Computed values

Formula & Space group & Case & Method & Conduction-band effective mass [m_e] \\
\hline
GeSi$_{5}$N$_{8}$ & Pm, monoclinic & +3% biaxial strain in the (001) plane, other dimensions held & GFN1-xTB (tight binding) & 0.97 \\